{"compound": "Gd-doped layered hexagonal GaN (8.33% of cation sites, layers held flat)", "system": "-2% biaxial strain relative to the wurtzite phase's (0001) plane, one Ga44Gd4N48 SQS cell", "method": "r2SCAN+rVV10", "volume per cation [Å3]": 24.59, "axial ratio": 1.782, "half the trace of the in-plane stress tensor (tensile positive) [GPa]": -16.6}
{"compound": "As substituting for Si at the coincidence interface of Si-terminated CoSi2(111) with two sheets of graphene", "system": "solute coverage of one atom per 1.10 nm², surface unit cells matched 3:7, relative rotation 10.9°, 0.1% and 0.1% strain on graphene", "method": "rev-vdW-DF2", "remark": "not checked against measurements; an idealized interface, with no sites tried inside the graphene", "segregation energy at the most stable site, relative to a substitutional site in bulk CoSi2 (negative = favorable segregation) [eV]": -1.30}
{"compound": "one Ni atom on free-standing monolayer 1H-MoTe2 with one Te vacancy in the upper face", "method": "HSE06+rVV10 on r2SCAN+rVV10 geometries", "remark": "not checked against measurements", "energy barrier for penetration through the sheet from above, measured from the landing site [eV]": 0.87, "permeation barrier through the sheet from the lower side, relative to the adsorption site where the atom lands [eV]": 0.06}
{"compound": "clean (110) surface of molybdenum", "system": "surface Mo atom (bonded to H and 10 Mo, and to B of the adsorbate; 0.1 Å above the adsorbate-free surface's top heavy atom; one of 3 alike) beside the adsorbed product of the step BH3 → BH2* + H*, surface coverage 0.89 nm⁻²", "method": "r2SCAN ΔSCF on r2SCAN+rVV10 geometries", "remark": "its lab check passed, but had no case like this; the product may have lower forms", "Mo 3d5/2 core-level binding energy (CLBE, Fermi-level reference, aligned to one measured peak) [eV]": 227.84, "molybdenum 3d5/2 core-electron binding energy shift (ΔCEBE) from the same level in the substrate [eV]": -0.06, "initial-state Mo 3d5/2 chemical shift referenced to the substrate signal [eV]": 0.00, "final-state component of the Mo 3d5/2 CLS (referenced to the substrate line) [eV]": -0.06}
{"compound": "tetragonal (P42/nmc) phase of Hf0.5Zr0.5O2 doped with Ga on 6.25% of cation sites, with 1.56% of the O sites vacant for charge compensation", "system": "-3% biaxial strain relative to the polar phase's (001) plane, lowest-energy orientation for this phase, one Hf15Zr15Ga2O63 SQS cell", "method": "r2SCAN+rVV10", "density [g cm⁻³]": 8.302, "effective polar phonon frequency [cm⁻¹]": 214}
{"compound": "(100) facet of HfF4", "system": "reaction Hf(CH3)* + F* + Al(CH3)3(g) → Hf(CH3)2* + AlF(CH3)2(g) at a top Hf atom (originally bonded to 6 F), cell area 1.52 nm²", "method": "ωB97M-V//r2SCAN+rVV10", "remark": "not checked against measurements", "reaction energy of the ligand's uptake [eV]": 0.40}
{"compound": "gas-phase dissociative ionization e⁻ + ZnCpEt → ZnCp + C2H5⁺ + 2 e⁻", "method": "ωB97M-V//ωB97X-D3(BJ)", "remark": "not checked against measurements", "E_th (thermochemical, 0 K) [eV]": 10.82}
{"compound": "amorphous In-Ga-Zn-O (In:Ga:Zn = 5:1:3)", "system": "O atom (bonded to 3 In and 1 Zn; 3.06 Å from the defect) at an O vacancy (charge 0; the missing O was bonded to 3 In; nearest metals In at 2.0 Å, Zn at 2.2 Å, In at 2.4 Å, In at 2.5 Å and In at 2.9 Å)", "method": "HSE06 on r2SCAN geometries", "remark": "such values missed their lab check; a learned potential made the glass; the structure isn't a minimum in HSE06; it may ionize in a larger cell", "oxygen-17 quadrupolar coupling C_Q [MHz]": 2.83}
{"compound": "dissociation of SiIOCH(CH2N(CH3)2)(CH3)* into SiOCH(CH2N(CH3)2)(CH3)* and I* on Ni-terminated δ-Ni2Si(100) (cell axes b < a < c)", "method": "optB88-vdW//rev-vdW-DF2", "remark": "not checked against measurements", "ΔE_rxn (species adsorbed separately) [eV]": -0.39}
{"compound": "cubic SrNbO3", "system": "after r2SCAN structural relaxation", "method": "LAK", "ρλ at constant λ [×10⁻¹⁶ Ω m²]": 14.8}
{"compound": "a shorted capacitor of polar (Pca21) Hf0.5Zr0.5O2 (001) between Ti-ended TiC(111) electrodes", "system": "8 cation planes thick, ordered alloy, rock-salt TiC strained to fit the film, abrupt single-domain model, polarization counted from cubic fluorite", "method": "spin-polarized r2SCAN+rVV10 on geometries relaxed without spin", "remark": "the same calculation in HSE06 missed its lab check; the film became distorted at an interface", "n-type SBH (polarization away from the interface) [eV]": 0.72, "n-type SBH (polarization into the interface) [eV]": 0.48, "hole barrier Φ_h at the interface with negative bound polarization charge [eV]": 3.86, "p-type SBH (polarization into the interface) [eV]": 4.10}
{"compound": "P at the Rh(111)/TaN(0001) coincidence interface with N-terminated WC-type TaN", "system": "one solute atom per 1.00 nm², with TaN strained 1.5% and 1.5% to fit a 16:13 surface-cell match at 13.9° rotation", "method": "r2SCAN meta-GGA", "remark": "this method missed its lab check; an idealized interface, with no sites tried inside the TaN; the host has moments that may be an artifact; the fracture surfaces are metastable", "change in Griffith work of interfacial separation per solute atom (Rice-Wang, negative if embrittling), solute on the TaN fracture surface [eV]": 0.08, "segregation-induced change in W_sep per unit area (solute staying on the TaN fracture surface) [J m-2]": 0.01}